First-principles data

compound, symmetry, method, result
rhombohedral Cd2SeTe, R-3m, DFT-PBEsol, lowest optical phonon at the zone centre (negative if imaginary) 35.37 cm⁻¹
monoclinic SnAg4Ni, C2/m, AM05, formation energy 0.08 eV/atom